Computed values

We ran r²SCAN on cubic In4P3N in P-43m and found that its density is 5.142 g/cm³, its mean distance to the nearest neighbour is 2.357 Å, its lattice constant a is 5.676 Å, its mean distance from P to its 4 nearest neighbours is 2.534 Å and its mean distance from N to its 4 nearest neighbours is 2.251 Å. We ran r²SCAN on rhombohedral ScTaP2 in R-3m and found that its density is 6.992 g/cm³, its mean distance to the nearest neighbour is 2.558 Å, its lattice constant a is 3.625 Å, its lattice constant c is 18.02 Å and its mean distance from the Ta site to its 6 nearest neighbours is 2.540 Å. We ran r²SCAN on W2Nb2GeSi7 in P4mm and found that its density is 8.019 g/cm³, its mean distance to the nearest neighbour is 2.635 Å, its lattice constant a is 3.254 Å, its lattice constant c is 16.09 Å and its mean distance from the Nb site to its 10 nearest neighbours is 2.679 Å. When triclinic InAl2Ga3N6 in P1 is calculated with r²SCAN, the density is 5.491 g/cm³, the mean distance to the nearest neighbour is 1.920 Å, the lattice constant a is 5.201 Å, the lattice constant b is 5.567 Å, the lattice constant c is 5.569 Å and the mean distance from Ga to its 4 nearest neighbours is 1.959 Å. We ran r²SCAN on trigonal MgHg2SSe2 in P3m1 and found that its density is 7.773 g/cm³, its mean distance to the nearest neighbour is 2.759 Å, its lattice constant a is 3.947 Å, its lattice constant c is 9.747 Å and its mean distance from the Hg site to its 6 nearest neighbours is 2.847 Å. We ran r²SCAN on monoclinic ordered Ta0.75Nb0.25Ga in Cm and found that its density is 11.69 g/cm³, its mean distance to the nearest neighbour is 2.521 Å, its lattice constant a is 7.030 Å, its lattice constant b is 7.467 Å, its lattice constant c is 5.253 Å and its β of the conventional cell is 109.5 °. When tetragonal Nb6Mn4CoPd in I4/mmm is calculated with r²SCAN, the density is 8.393 g/cm³, the mean distance to the nearest neighbour is 2.713 Å, the lattice constant a is 4.264 Å, the lattice constant c is 20.51 Å and the mean distance from the Nb site to its first shell of neighbours is 2.836 Å. When tetragonal MnCuAl in P4/nmm is calculated with PBEsol, the density is 6.901 g/cm³, the mean distance to the nearest neighbour is 2.451 Å, the lattice constant a is 2.829 Å, the lattice constant c is 8.747 Å and the mean distance from the Cu site to its 14 nearest neighbours is 2.657 Å. We ran r²SCAN on orthorhombic KTlSSe in I2_12_12_1 and found that its density is 4.590 g/cm³, its mean distance to the nearest neighbour is 2.731 Å, its lattice constant a is 7.460 Å, its lattice constant b is 7.539 Å, its lattice constant c is 9.123 Å and its mean distance from the K site to its 4 nearest neighbours is 3.225 Å. When Pb3Sn2S5 in R-3m is calculated with HSE06, the density is 6.570 g/cm³, the mean distance to the nearest neighbour is 2.946 Å, the lattice constant a is 4.177 Å, the lattice constant c is 51.16 Å and the mean distance from the S site to its 6 nearest neighbours is 2.954 Å. In experiments on BeSe (sphalerite, F-43m), the density is 4.315 g/cm³. When wurtzite beryllium selenide is calculated with r2SCAN+D3(BJ), the density is 4.303 g/cm³, the mean distance to the nearest neighbour is 2.223 Å, the lattice constant a is 3.622 Å, the lattice constant c is 5.977 Å and the shortest distance from Be to another atom is 2.223 Å. When hexagonal ordered Al0.5Ga0.5 in P-6m2 is calculated with r²SCAN, the density is 4.812 g/cm³, the mean distance to the nearest neighbour is 2.864 Å, the lattice constant a is 2.872 Å, the lattice constant c is 4.670 Å and the mean distance from the Al site to its 12 nearest neighbours is 2.868 Å. We ran r²SCAN on CdZnO2 in P-4m2 and found that its density is 6.284 g/cm³, its mean distance to the nearest neighbour is 2.035 Å, its lattice constant a is 3.363 Å, its lattice constant c is 4.902 Å and its mean distance from the Cd site to its 4 nearest neighbours is 2.186 Å. In experiments on Al (phase not stated), the density is 2.7 g/cm³ (4.2 K, 99.7% purity). We ran r²SCAN on hexagonal aluminium in P6/mmm and found that its density is 2.719 g/cm³, its mean distance to the nearest neighbour is 2.670 Å, its lattice constant a is 4.562 Å, its lattice constant c is 2.743 Å and its mean distance from the Al site to its first shell of neighbours is 2.876 Å. We ran r²SCAN on trigonal PbGe7 in P3m1 and found that its density is 5.959 g/cm³, its mean distance to the nearest neighbour is 2.495 Å, its lattice constant a is 4.108 Å, its lattice constant c is 13.64 Å and its mean distance from the Pb site to its 4 nearest neighbours is 2.655 Å. We ran r²SCAN on hexagonal ordered Ba0.25Sr0.75O in P6_3/mmc and found that its density is 5.361 g/cm³, its mean distance to the nearest neighbour is 2.621 Å, its lattice constant a is 7.241 Å, its lattice constant c is 6.333 Å, its mean distance from Ba to its 6 nearest neighbours is 2.622 Å and its mean distance from Sr to its 6 nearest neighbours is 2.622 Å. We ran r²SCAN on triclinic Mg2BeHgZn2Te3S3 in P1 and found that its density is 4.814 g/cm³, its mean distance to the nearest neighbour is 2.389 Å, its lattice constant a is 5.847 Å, its lattice constant b is 5.886 Å, its lattice constant c is 9.107 Å and its mean distance from Te to its 4 nearest neighbours is 2.676 Å. We ran r²SCAN on TaTi2Ru in P4/mmm and found that its density is 9.842 g/cm³, its mean distance to the nearest neighbour is 2.701 Å, its lattice constant a is 3.069 Å, its lattice constant c is 6.765 Å and its mean distance from the Ta site to its 12 nearest neighbours is 2.932 Å. We ran HSE06 on NaAgAl2S4 in I-4 and found that its density is 2.939 g/cm³ and its lattice constant a is 5.950 Å. We ran r²SCAN on monoclinic ordered Ga0.25Al0.625In0.125N in Pm and found that its density is 4.637 g/cm³, its mean distance to the nearest neighbour is 1.907 Å, its lattice constant a is 5.129 Å, its lattice constant b is 6.362 Å, its lattice constant c is 5.501 Å and its β of the conventional cell is 90.16 °. When monoclinic Zn3Sn3SbP5 in Cm is calculated with r²SCAN, the density is 4.790 g/cm³, the mean distance to the nearest neighbour is 2.432 Å, the lattice constant a is 7.073 Å, the lattice constant b is 12.27 Å, the lattice constant c is 7.028 Å and the β of the conventional cell is 109.5 °. When BaGa2 (P6/mmm) is measured, a = 4.432, c = 5.064 Å (AlB2 type). When AlB2-type BaGa2 is calculated with r²SCAN, the density is 5.310 g/cm³, the mean distance to the nearest neighbour is 2.903 Å, the lattice constant a is 4.410 Å, the lattice constant c is 5.139 Å and the mean distance from the Ga site to its 3 nearest neighbours is 2.546 Å. When monoclinic HfPtS2Se2 in C2/m is calculated with r2SCAN+rVV10, the density is 7.232 g/cm³, the mean distance to the nearest neighbour is 2.489 Å, the lattice constant a is 13.69 Å, the lattice constant b is 3.642 Å, the lattice constant c is 6.065 Å and the β of the conventional cell is 115.2 °. When monoclinic ordered NaBeAs0.5P0.5 in C2/m is calculated with r²SCAN, the density is 2.633 g/cm³, the mean distance to the nearest neighbour is 2.446 Å, the lattice constant a is 18.79 Å, the lattice constant b is 3.745 Å, the lattice constant c is 6.488 Å and the β of the conventional cell is 110.2 °. When triclinic In2LuAlSe2S4 in P1 is calculated with r²SCAN, the density is 5.314 g/cm³, the mean distance to the nearest neighbour is 2.502 Å, the lattice constant a is 6.543 Å, the lattice constant b is 6.607 Å, the lattice constant c is 6.934 Å and the mean distance from S to its 4 nearest neighbours is 2.626 Å. When Na4H3F in I4/mmm is calculated with r²SCAN, the density is 1.785 g/cm³, the mean distance to the nearest neighbour is 2.345 Å, the lattice constant a is 4.726 Å, the lattice constant c is 9.493 Å and the mean distance from the Na site to its 6 nearest neighbours is 2.367 Å. When cubic Rb3TeF in Pm-3m (+2% biaxial strain in the (001) plane) is calculated with HSE06, the density is 3.792 g/cm³, the mean distance to the nearest neighbour is 3.023 Å, the shortest distance from Te to its first shell of neighbours is 3.948 Å, the longest distance from Te to its first shell of neighbours is 4.005 Å and the strain normal to the (001) plane is -0.945 %. We ran r²SCAN on monoclinic Ba4SbI2Cl3 in Cm and found that its density is 3.871 g/cm³, its mean distance to the nearest neighbour is 3.247 Å, its lattice constant a is 21.80 Å, its lattice constant b is 4.899 Å, its lattice constant c is 9.115 Å and its β of the conventional cell is 114.6 °. We ran r²SCAN on tetragonal CrIrAu2 in P4/mmm and found that its density is 16.86 g/cm³, its mean distance to the nearest neighbour is 2.802 Å, its mean distance from Ir to its 12 nearest neighbours is 2.811 Å and its mean distance from Au to its 12 nearest neighbours is 2.811 Å. When Ta3Zr5 in P4/mmm is calculated with r²SCAN, the density is 9.864 g/cm³, the mean distance to the nearest neighbour is 2.959 Å, the lattice constant a is 3.450 Å, the lattice constant c is 14.13 Å and the mean distance from the Zr site to its 8 nearest neighbours is 3.046 Å. When monoclinic AgHg2AlSe3S in Cm is calculated with r²SCAN, the density is 6.408 g/cm³, the mean distance to the nearest neighbour is 2.433 Å, the lattice constant a is 8.525 Å, the lattice constant b is 8.521 Å, the lattice constant c is 7.111 Å and the β of the conventional cell is 126.1 °. In the lab, Cu (Fm-3m) shows a density of 8900 kg/m³ (300 K). When 9R copper is calculated with r²SCAN, the density is 9.192 g/cm³, the mean distance to the nearest neighbour is 2.527 Å, the lattice constant a is 2.535 Å, the lattice constant c is 18.57 Å and the shortest distance from Cu to another atom is 2.527 Å.